Simulation summary

crystal  space group  case  method  remark  result
HfZrO4  Pc  La on Zr's site next to La on Zr's site, polar orthorhombic phase, Hf and Zr in alternate (001) planes, charge -1, spin 1/2, about C1 symmetry, nucleus: O with 2 Hf at 2.08 to 2.13 Å and 2 La at 2.30 to 2.39 Å, 4.59 Å from the atom with the most spin  r²SCAN on HSE06 geometries  this charge is never the stable one  oxygen-17 quadrupole coupling constant (QCC) -1.88 MHz; spin density integrated over the atom's Voronoi cell 0.027 electrons
monoclinic HfO2  -  Ca-Nb pair (Ca_Hf–Nb_Hf), charge -2, spin 1/2, about C1 symmetry, nucleus: O with 1 Nb at 2.03 Å and 2 Hf at 2.06 to 2.11 Å, 2.03 Å from the atom with the most spin  DD-PBE0 on HSE06 geometries  the sign means little, as η is near 1  oxygen-17 quadrupole coupling constant (QCC) 1.60 MHz
O4 Si1 Zr1  I41/amd, #141  Al-Al pair (Al_Si–Al_Si), charge -1, spin 1/2, about Cs symmetry, nucleus: O with 1 Si at 1.63 Å and 2 Zr at 2.13 to 2.32 Å, 2.79 Å from the atom with the most spin, mean of 2 alike  r²SCAN on HSE06 geometries  this charge is never the stable one; the sign means little, as η is near 1  oxygen-17 quadrupole coupling constant (QCC) 2.47 MHz
θ-Al2O3  C2/m, #12  Si-vacancy pair (Si_Al–Vac_O), charge 0, spin 1/2, on the Al site with 4 O at a mean 1.77 Å and the O site with 3 Al at a mean 1.79 Å, about C1 symmetry, nucleus: O with 3 Al at 1.76 to 1.86 Å, 3.36 Å from the atom with the most spin  r²SCAN on HSE06 geometries  -  oxygen-17 quadrupole coupling constant (QCC) 4.09 MHz; spin density integrated over the atom's Voronoi cell 0.022 electrons
zincite (ZnO)  -  S-S pair (S_O–S_O), charge +1, spin 1/2, about Cs symmetry, nucleus: O with 4 Zn at 1.93 to 1.99 Å, 3.36 Å from the atom with the most spin, mean of 2 alike  r²SCAN on HSE06 geometries  this charge is never the stable one  oxygen-17 quadrupole coupling constant (QCC) -0.57 MHz; spin density integrated over the atom's Voronoi cell 0.044 electrons
Hf1 O4 Si1  I41/amd, #141  La-H pair (La_Hf–H_i), charge +1, spin 1/2, about C1 symmetry, nucleus: O with 1 Si at 1.60 Å, 1 Hf at 2.12 Å and 1 La at 2.40 Å, 2.41 Å from the atom with the most spin  r²SCAN on HSE06 geometries  the defect's images may have set the spin's place  oxygen-17 quadrupole coupling constant (QCC) 3.39 MHz; spin density integrated over the atom's Voronoi cell 0.097 electrons
beta-Ga2O3  C2/m  Zn on Ga's site next to interstitial Li, charge +2, spin 1, on the Ga site with 4 O at a mean 1.84 Å, about Cs symmetry, nucleus: O with 3 Ga at 1.86 to 1.99 Å, 2.43 Å from the atom with the most spin, mean of 2 alike  r²SCAN on HSE06 geometries  -  oxygen-17 quadrupole coupling constant (QCC) 1.87 MHz; spin density integrated over the atom's Voronoi cell 0.204 electrons
B1 MgO  -  Tc incorporated on the Mg sublattice (Tc_Mg), charge 0, spin 1/2, about D4h symmetry, nucleus: O with 5 Mg at 2.03 to 2.09 Å and 1 Tc at 2.21 Å, 2.21 Å from the atom with the most spin, mean of 2 alike  r²SCAN on HSE06 geometries  -  oxygen-17 quadrupole coupling constant (QCC) -2.38 MHz; spin density integrated over the atom's Voronoi cell -0.005 electrons
quartz (SiO2)  P3221, #154  Hf-N pair (Hf_Si–N_O), charge +2, spin 1/2, about C1 symmetry, nucleus: O with 2 Si at 1.58 to 1.64 Å, 2.76 Å from the atom with the most spin  r²SCAN on HSE06 geometries  -  oxygen-17 quadrupole coupling constant (QCC) -5.13 MHz; spin density integrated over the atom's Voronoi cell 0.024 electrons
cubic In2O3  -  N-Sn pair (N_O–Sn_In), charge +1, spin 1/2, on the In site with 6 O at a mean 2.18 Å, about C1 symmetry, nucleus: O with 1 Sn at 2.11 Å and 3 In at 2.21 to 2.29 Å, 2.82 Å from the atom with the most spin  r²SCAN on HSE06 geometries  -  oxygen-17 quadrupole coupling constant (QCC) 2.65 MHz; spin density integrated over the atom's Voronoi cell 0.043 electrons
rutile (TiO2)  -  Co incorporated on the Ti sublattice (Co_Ti), charge -2, spin 3/2, about D2h symmetry, nucleus: O with 2 Ti at 1.87 to 1.88 Å and 1 Co at 2.05 Å, 2.05 Å from the atom with the most spin, mean of 2 alike  r²SCAN on HSE06 geometries  -  oxygen-17 quadrupole coupling constant (QCC) -1.82 MHz; spin density integrated over the atom's Voronoi cell 0.034 electrons
alpha-quartz GeO2  P3121, #152  Y incorporated on the Ge sublattice (Y_Ge), charge +1, spin 1, about C1 symmetry, nucleus: O with 1 Ge at 1.81 Å and 1 Y at 2.44 Å, 2.91 Å from the atom with the most spin  r²SCAN on HSE06 geometries  a lower, rearranged state exists; the ground state is unsure  oxygen-17 quadrupole coupling constant (QCC) -12.6 MHz; spin density integrated over the atom's Voronoi cell 0.843 electrons
tetragonal SrTiO3  I4/mcm  Os on Ti's site, charge +3, spin 1/2, about C1 symmetry, nucleus: O with 1 Os at 1.82 Å, 1 Ti at 2.21 Å and 2 Sr at 2.75 to 2.80 Å, 1.82 Å from the atom with the most spin  r²SCAN on HSE06 geometries  some of the distortion may be the host's own  oxygen-17 quadrupole coupling constant (QCC) -1.23 MHz; spin density integrated over the atom's Voronoi cell -0.022 electrons
hexagonal La2O3  -  Ni incorporated on the La sublattice (Ni_La), charge +1, spin 2, about Cs symmetry, nucleus: O with 5 La at 2.67 to 2.81 Å and 4 O at 2.96 to 3.03 Å, 3.34 Å from the atom with the most spin  r²SCAN on HSE06 geometries  a lower, rearranged state exists  oxygen-17 quadrupole coupling constant (QCC) -13.1 MHz; spin density integrated over the atom's Voronoi cell 0.743 electrons
m-ZrO2  -  La-Ta pair (La_Zr–Ta_Zr), charge +1, spin 1/2, about C1 symmetry, nucleus: O with 3 Zr at 2.06 to 2.16 Å, 2.79 Å from the atom with the most spin  HSE06  a lower, rearranged state exists; the sign means little, as η is near 1  oxygen-17 quadrupole coupling constant (QCC) -0.62 MHz; quadrupole asymmetry parameter 1
Ga1 In1 O4 Zn1  P2/m, #10  N-N pair (N_O–N_O), Ga and Zn ordered in rows, charge +1, spin 1/2, on the O site with 2 Ga and 2 Zn at a mean 1.99 Å and the O site with 2 Ga and 2 Zn at a mean 1.99 Å, about C2h symmetry, nucleus: O with 2 Ga at 1.88 to 2.16 Å and 2 Zn at 1.97 to 1.99 Å, 3.32 Å from the atom with the most spin, mean of 4 alike  r²SCAN on HSE06 geometries  the sign means little, as η is near 1  oxygen-17 quadrupole coupling constant (QCC) 2.50 MHz